Computed values

| formula | system | functional | remark | ¹H Fermi contact coupling [MHz] | T(¹H) (A∥ = A_iso + 2T) [MHz] | spin density integrated over the atom's Voronoi cell [electrons] |
|---|---|---|---|---|---|---|
| low quartz (silicon(IV) oxide) | Hᵢ-F_{O} associate, charge -1, spin 1/2, about C1 symmetry, nucleus: H with 2 Si at 1.63 to 1.82 Å, part of the defect, 1.82 Å from the atom with the most spin | r2SCAN on HSE06 geometries | this charge is never the stable one | 410 | 3.01 | 0.232 |